Task: estimate the DFT-r2SCAN result for La3Rh2 [R-3c].
Answer: average QTAIM atomic volume of La 28.2 Å³ and average QTAIM atomic volume of Rh 31.3 Å³

Q: What does DFT-HSE06 give for AcBi2O4At [P4/mmm]?
A: The theoretical direct band gap is 1.58 eV, the theoretical band gap in the presence of spin-orbit coupling is 0.42 eV and the theoretical smallest direct gap including spin–orbit coupling (SOC) is 0.42 eV.

Q: What does DFT-HSE06 give for MgGaIO6 [P-31c]?
A: The theoretical band gap is 4.34 eV.

Task: estimate the DFT-r2SCAN result for La2Mg4CoRh [Amm2].
Answer: modulus of rigidity (G) 21.7 GPa, Young's modulus 56.9 GPa, Poisson's ratio (μ) 0.31, D_calc 4.82 g/cm3, bulk modulus 50.6 GPa and AU 3.5

Task: estimate the DFT-r2SCAN result for HfZrBiAs [P-3m1].
Answer: interband part of Im ε(ω) at a photon energy of 0.5 eV 57, interband part of Im ε(ω) at a photon energy of 0.75 eV 42, interband part of Im ε(ω) at a photon energy of 1 eV 33, interband part of Im ε(ω) at a photon energy of 1.25 eV 28, interband part of Im ε(ω) at a photon energy of 1.5 eV 20 and interband part of Im ε(ω) at a photon energy of 2 eV 16

Task: estimate the DFT-r2SCAN result for MgInGa6 [Pmm2].
Answer: ρ × λ (worst axis) 15.4 ×10⁻¹⁶ Ω m²

Task: estimate the r²SCAN+rVV10 result for AgCu2ThCl8 [P-1].
Answer: theoretical direct band gap 0.43 eV and theoretical band gap in the presence of spin-orbit coupling 0.43 eV

Task: estimate the r²SCAN + spin-orbit coupling result for CeTa4O12 [I4/mmm].
Answer: spin-orbit-induced spin splitting in the valence band 0.00 meV, spin-splitting coefficient αVB 0.00 eV Å, SOC-induced conduction-band spin splitting 0.00 meV and conduction-band spin-splitting coefficient α 0.00 eV Å

Q: What does DFT-HSE06 give for RbCrP2Se5S2 [C2]?
A: The theoretical direct band gap is 2.70 eV.

Task: estimate the r²SCAN+rVV10 result for BeSe [P-3m1].
Answer: density of states effective mass for electrons 1.8 m0, electron effective density of states (Nc) at 300 K 5.8e+19 cm⁻³, spacing of the two lowest CBs 1.28 eV, effective hole mass 0.90 m0, effective hole mass for density of states calculations 1.9 m0 and effective density of states in the valence band at 300 K 6.7e+19 cm⁻³

Q: What does r²SCAN+U give for Ca2CeWO6 [R-3]?
A: The energy separation to the next valence band of the same spin is 0.56 eV.

Q: What does DFT-r2SCAN give for V4BC2 [Cmcm]?
A: The 400–700 nm absorption cross section per volume of a sphere in water in the small-particle limit is 13 μm²/μm³ and the 700–1350 nm absorption cross section per volume of a sphere in water in the small-particle limit is 4.2 μm²/μm³.